r2SCAN+D3(BJ) predicts that Cl substituting for S (site 2 of 2) in Hf3TiS4Se4 (P-3m1) (1 in 12) has an a of 3.636 Å, a c of 24.08 Å, an avg. dopant–NN distance (3 neighbors) of 2.689 Å and an atomic volume change ΔΩ/Ω0 of -0.064 %. r2SCAN meta-GGA predicts that N_O (next to 3 Mg and 1 Ti) in inverse spinel TiMg2O4 (Imma) (sublattice concentration 1/16) (remark: doubtful) has a calculated maximum gap around the Fermi energy of 0.903 eV. r2SCAN meta-GGA gives the Ru3Nb2Ti (10-10) surface (P-3m1) (film 7.6 angstroms in thickness) an electron work function of 3.86 eV. r2SCAN meta-GGA predicts that the SnPd4 (100) surface (Fdd2) (film 4.8 angstroms in thickness) (remark: doubtful: the cells may differ in a second way, such as a distortion that only some of them made, so their differences needn't come from the stated change) has an electron work function of 5.00 eV. HSE06 hybrid DFT predicts that Al7Cd2GeAs8S2 (Cm) (distant pair) (remark: doubtful: the moment doesn't fit the electron count, so bands are partly filled on this k-mesh) has a calculated maximum gap around the Fermi energy of 0.998 eV, a calculated gap between the highest occupied and lowest unoccupied levels of 0.000 eV, a cell spin magnetic moment of 1 Bohr magnetons and a maximum site-projected spin moment of 0.119 Bohr magnetons. r2SCAN+rVV10 gives Co_Ge^{0} (site 3 of 3) in Co8Ge5Si3 (R3) (32 atoms per supercell) an average DOS within approximately ±0.4 eV of the Fermi level of 0.433 states/eV per atom, a DOS spin polarization near EF of -26.36 %, a cell spin magnetic moment of 6.56 Bohr magnetons and a maximum site-projected spin moment of 1.982 Bohr magnetons. PET-OMat-S (machine-learned potential) predicts that Ni substituting for Cu (site 2 of 3) in Y6CoCu5 (C2/m) (1 in 10) has a ΔE_sub of -0.27 eV. r2SCAN+rVV10 predicts that Nb substituting for V (site 1 of 3) in V5Al (C2/m) (1 in 20) has an average DOS within approximately ±0.4 eV of the Fermi level of 0.994 states/eV per atom. Experiment gives HfO2 (phase not stated) a band gap of 5.6 eV (approximate, gate dielectric). HISS+SOC predicts that the OI-HfO2 (010) surface (film 10.0 angstroms in thickness) has a calculated E_gap of 6.11 eV. r2SCAN+SOC gives Se substituting for Te (site 6 of 6) in Cd2ZnTe3 (P1) (1 in 12) (remark: doubtful: it includes the strain energy of another functional's geometry) a ΔE_sub of -0.38 eV. GFN1-xTB (tight binding) gives Ti3ZrSe12 (Cm) (remark: doubtful: it includes the strain energy of another functional's geometry) a mixing enthalpy with respect to P21/m ZrSe3 and P21/m TiSe3 of -20.01 meV atom⁻¹. HSE06 hybrid DFT gives the (110) surface of MnRh2Al (Fm-3m) (6.3 Å film) an electron work function of 4.64 eV. HSE06 hybrid DFT gives Al_Ga in Ga2IrTi5 (I4/mmm) (with 25% aluminum) (remark: doubtful: the cells may differ in a second way, such as a distortion that only some of them made, so their differences needn't come from the stated change) an average DOS within approximately ±0.4 eV of the Fermi level of 0.447 states/eV per atom. BEEF-vdW gives the ZnCaP (110) surface (C2/m) (film 11.2 angstroms in thickness) an electron work function of 3.97 eV. rev-vdW-DF2 gives Al12MoW2Ti (Pmm2) an average DOS within approximately ±0.4 eV of the Fermi level of 0.403 states/eV per atom. DFT-LDA predicts that HfBa2Se4 (P2_1/m) (remark: doubtful: it includes the strain energy of another functional's geometry) has a formation energy of -1.68 eV/atom. GGA-PBEsol predicts that the Mn4TiZr (10-10) surface (P-3m1) (film 8.3 angstroms in thickness) (remark: doubtful: the cells may be in different spin or electronic states, so their differences needn't come from the stated change) has an average nearest-neighbour interatomic distance of 2.388 Å and a separation of the closest pair of atoms of 2.114 Å. GGA-PBEsol gives Ti4ZnGa11 (P4mm) a formation energy of -0.42 eV/atom. GGA-PBEsol predicts that the Pd6La2B (0001) surface (R-3m) (film 20.5 angstroms in thickness) has an average DOS within approximately ±0.2 eV of the Fermi level of 0.355 states/eV per atom. GGA-PBEsol predicts that the CuCo3Nb2 (010) surface (Ama2) (film 12.3 angstroms in thickness) has a net magnetic moment μ of 0.14 μB/atom. r2SCAN+SOC predicts that Zn_Si^{0} in Zn2BaGeSi (I4mm) (25 atoms per supercell) has an average DOS within approximately ±0.4 eV of the Fermi level of 0.212 states/eV per atom. vdW-DF2 predicts that the ZnCrTi2 (110) surface (P4/mmm) (film 8.7 angstroms in thickness) has an electron work function of 3.94 eV. GGA-PBEsol gives Ga2Al3NP4 (Imm2) a cell volume per atom of 18.0 A^3/atom. rMS-RPBEl gives a neutral Si vacancy in PtPdSi (Pnma) (24-atom cell) an average DOS within approximately ±0.4 eV of the Fermi level of 0.343 states/eV per atom.